Task: estimate the RPA+ on HSE06's orbitals result for interstitial Hf diffusion in indium monophosphide (q=+4).
Answer: migration energy barrier for 3D percolation 2.51 eV

Q: What does r2SCAN give for V migration by the interstitial mechanism in SiC [F-43m] (3C, charge 0, unpaired electrons: 5) (remark: In r2SCAN, at the highest saddle, a mostly filled level lies 0.13 eV above the host's conduction edge, so with that method's gap the defect may not hold this charge there; If the spin changes on the way, to 3 unpaired electrons, the barrier in r2SCAN could be as low as 2.88 eV; If the spin changes on the way, to 3 unpaired electrons, the barrier in HSE06 could be as low as 2.90 eV; If the spin changes on the way, to 1 unpaired electrons, the barrier in r2SCAN in the smaller cell could be as low as 3.09 eV)?
A: The migration energy (Em) for three-dimensional transport is 3.48 eV.

Q: What does r2SCAN give for Sb migration by the interstitial mechanism in ZrO2 [P21/c] (monoclinic, charge +5) (remark: r2SCAN's barrier changed by -0.31 eV from the smaller supercell to the larger, so it may not be converged in the cell's size)?
A: The E_mig along [1 0 1] is 2.33 eV and the migration barrier ΔEm in all three dimensions (upper limit) is 2.75 eV.

Q: What does HSE06 give for the Zr–vacancy pair moving on the La sublattice in lanthanum(III) oxide [#164] (hexagonal, q=-2)?
A: The migration energy in the (0 0 1) plane is 1.68 eV and the energy at the top of the highest solute-atom jump is 1.76 eV.

Task: estimate the HSE06 result for interstitial N diffusion in carbon (diamond-cubic, q=0, unpaired electrons: 1).
Answer: migration energy barrier for 3D percolation 1.93 eV

Q: What does HSE06 give for interstitial S diffusion in silicon(IV) oxide [#154] (α-quartz, q=0)?
A: The E_mig along [0 0 1] is 1.02 eV.

Q: What does RPA+ on r2SCAN's orbitals give for interstitial Co diffusion in zinc(II) sulfide (zinc-blende, q=+2, unpaired electrons: 3) (remark: this method missed its lab check)?
A: The migration energy barrier for 3D percolation is 0.74 eV.

Task: estimate the HSE06 on a learned potential's paths result for Sc migration by the interstitial mechanism in half-Heusler ScPdSb [F-43m] (path: the easiest).
Answer: activation energy for migration 1.75 eV

Task: estimate the HSE06 on a learned potential's paths result for Mg vacancy migration in magnesium selenite [#62] (ion charge: 2, path: the easiest).
Answer: activation energy for migration 1.84 eV

Task: estimate the HSE06 result for Fe migration by the interstitial mechanism in Ga2O3 [C2/m] (β-phase, charge +3, unpaired electrons: 5).
Answer: E_mig along [0 1 0] 0.66 eV

Q: What does r2SCAN give for interstitial Ni diffusion in calcium difluoride [#225] (fluorite-type, q=+2, unpaired electrons: 2)?
A: The migration energy (Em) for three-dimensional transport is 2.10 eV.

Q: What does HSE06 give for Zn migration by the vacancy mechanism in Al2O3 [C2/m] (θ-phase, on Al's site, paired with a vacancy of Al, charge -4) (remark: The guest and the vacancy have formal charges of one sign, so they may repel, and be kept together only by the definition)?
A: The E_mig along [0 1 0] is 2.22 eV and the energy at the top of the highest solute-atom jump is 1.76 eV.

Q: What does RPA+ on HSE06's orbitals give for interstitial Co diffusion in hafnium dioxide (polar orthorhombic, q=0, unpaired electrons: 1) (remark: this method missed its lab check)?
A: The migration energy Em parallel to [0 0 1] is 1.50 eV.

Task: estimate the RPA+ on HSE06's orbitals result for interstitial Au diffusion in indium sesquioxide (bixbyite, q=+1) (remark: this method missed its lab check).
Answer: migration energy barrier for 3D percolation 0.97 eV

Q: What does HSE06 give for interstitial Be diffusion in gallium monophosphide (q=+2)?
A: The migration energy barrier for 3D percolation is 0.98 eV.

Q: What does HSE06 give for interstitial C diffusion in molybdenum(IV) sulfide [#194] (bulk 2H, q=0)?
A: The migration energy in the (0 0 1) plane is 2.10 eV.

Q: What does RPA+ on r2SCAN's orbitals give for Li migration by the interstitial mechanism in InGaZnO4 (ordered crystalline, charge +1) (remark: this method missed its lab check)?
A: The migration energy Em parallel to [0 1 0] is 0.34 eV.

Q: What does HSE06 give for N migration by the interstitial mechanism in CdTe [F-43m] (zinc-blende, charge 0, unpaired electrons: 1) (remark: The search reached its limit of time before it had tried every likely hop, so a lower path is likelier than usual)?
A: The migration energy (Em) for three-dimensional transport is 0.96 eV.

Task: estimate the r2SCAN result for interstitial Zr diffusion in gallium monoarsenide (q=+2, unpaired electrons: 2) (remark: The search reached its limit of time before it had tried every likely hop, so a lower path is likelier than usual; If the spin changes on the way, to 0 unpaired electrons, the barrier in r2SCAN could be as low as 1.20 eV; If the spin changes on the way, to 0 unpaired electrons, the barrier in HSE06 could be as low as 1.32 eV).
Answer: migration energy (Em) for three-dimensional transport 1.81 eV

Task: estimate the r2SCAN on a learned potential's paths result for interstitial S diffusion in BiScS3 [#161] (path: the easiest).
Answer: activation energy for migration 0.45 eV

Q: What does r2SCAN on a learned potential's paths give for interstitial N diffusion in BiTh2N2 [#139] (path: the easiest)?
A: The activation energy for migration is 0.51 eV.

Task: estimate the r2SCAN result for Cl migration by the vacancy mechanism in SnO [P4/nmm] (tetragonal, on O's site, paired with a vacancy of O, charge +1).
Answer: migration energy in the (0 0 1) plane 1.34 eV, energy at the top of the highest solute-atom jump 0.52 eV and migration barrier ΔEm in all three dimensions (upper limit) 2.76 eV

Q: What does r2SCAN give for interstitial As diffusion in elemental silicon (q=+1) (remark: In r2SCAN a form with the displaced host atom further from the guest, or the host further rearranged, lies up to 0.1 eV below the lowest compact form)?
A: The migration energy barrier for 3D percolation is 0.11 eV.

Q: What does r2SCAN give for Te migration by the vacancy mechanism in AlAs [F-43m] (zinc-blende, on As's site, paired with a vacancy of As, charge +2) (remark: The guest and the vacancy have formal charges of one sign, so they may repel, and be kept together only by the definition)?
A: The migration energy (Em) for three-dimensional transport is 2.79 eV and the energy at the top of the highest solute-atom jump is 2.42 eV.